First-principles data

Q: What does PBE0-D3(BJ)//ωB97X-D3(BJ) give for MoF6 + H2O2 → Mo(OOH)F5 + HF (gas-phase protonolysis) (remark: the same calculation in ωB97M-V missed its lab check on activation energies)?
A: The enthalpy of activation at 298 K (singlet pathway, from separated reactants) is 48.6 kJ mol⁻¹.

Task: estimate the r²SCAN-D4//ωB97X-D3(BJ) result for the gas-phase reaction CoCp(CO) + Si(OH)(CH3)(OSiH3)2 → CoH(OSi(CH3)(OSiH3)2)Cp(CO) (second reactant: a molecular model of a silanol beside a methyl; surface modeled: a low-k organosilicate) (remark: not checked against measurements).
Answer: enthalpy of activation at 298 K (singlet pathway, from separated reactants) 26.2 kJ mol⁻¹

Task: estimate the ωB97M(2)//PBE0-D3(BJ) result for the gas-phase reaction Ti(OEt)4 + H2O → Ti(OH)(OEt)3 + EtOH (remark: not checked against measurements; the saddle lies below the separated products; the barrier from the reactants' complex may be much higher).
Answer: one-step activation enthalpy at 298 K relative to the separated reactants 8.3 kJ mol⁻¹

Q: What does CCSD(T)//PBE0-D3(BJ) give for the gas-phase reaction GeH3(OiPr) → GeH2 + iPrOH (remark: not checked against measurements)?
A: The ΔH^‡(298 K), single step is 230.5 kJ mol⁻¹.

Task: estimate the CCSD(T)//PBE0-D3(BJ) result for the gas-phase reaction SiH3Cl + HF → SiH2FCl + H2 (remark: not checked against measurements; the barrier from the reactants' complex may be much higher).
Answer: one-step activation enthalpy at 298 K relative to the separated reactants 125.8 kJ mol⁻¹

Task: estimate the ωB97M-V//ωB97X-D3(BJ) result for MoCl5 + N2H4 → Mo(NH2NH)Cl4 + HCl (gas-phase protonolysis) (remark: this method missed its lab check on activation energies).
Answer: enthalpy of the doublet transition state relative to the separated reactants at 298 K -36.2 kJ mol⁻¹

Q: What does PW6B95-D3(BJ)//ωB97X-D3(BJ) give for the gas-phase protolysis MoCp(CO)2(NO) + HCOOH → Mo(HCOO)(CO)2(NO) + CpH (remark: the same calculation in ωB97M-V missed its lab check on activation energies)?
A: The enthalpy of activation at 298 K (singlet pathway, from separated reactants) is 128.4 kJ mol⁻¹.

Task: estimate the PBE0-D3(BJ)//ωB97X-D3(BJ) result for the gas-phase reaction Hf(CH3)2Cp2 + cyclo[OSiH2OSiH2] → Hf(OSiH2OSiH2CH3)(CH3)Cp2 (second reactant: a molecular model of a siloxane ring of two Si; surface modeled: silica) (remark: not checked against measurements).
Answer: enthalpy of activation at 298 K (singlet pathway, from separated reactants) 4.4 kJ mol⁻¹

Task: estimate the PBE0-D3(BJ)//ωB97X-D3(BJ) result for the gas-phase reaction Hf(CH3)2Cp2 + Si(NH2)4 → Hf(NHSi(NH2)3)(CH3)2Cp + CpH (second reactant: a molecular model of an amino group; surface modeled: silicon nitride) (remark: not checked against measurements; another of the model's groups binds in the highest saddle, which may lie too low).
Answer: enthalpy of activation at 298 K (singlet pathway, from separated reactants) 79.9 kJ mol⁻¹

Q: What does ωB97M(2)//PBE0-D3(BJ) give for the gas-phase reaction Rh(iPr-amd)(chd) + NH3 → Rh(NH2)(chd) + HiPr-amd (chd: 1,3-cyclohexadiene, iPr-amd: N,N'-diisopropylacetamidinato) (remark: not checked against measurements; the saddle lies below the separated products; the barrier from the reactants' complex may be much higher)?
A: The one-step activation enthalpy at 298 K relative to the separated reactants is 14.4 kJ mol⁻¹.

Task: estimate the PBE0-D3(BJ)//ωB97M-V result for the gas-phase reaction BiH2Cl → BiH + HCl (remark: not checked against measurements; the products need a change of spin).
Answer: ΔH^‡(298 K), single step 136.2 kJ mol⁻¹

Task: estimate the r²SCAN-D4//PBE0-D3(BJ) result for the gas-phase reaction MoO2I2 + SiH4 → MoO2HI + SiH3I (remark: not checked against measurements).
Answer: one-step activation enthalpy at 298 K relative to the separated reactants 110.5 kJ mol⁻¹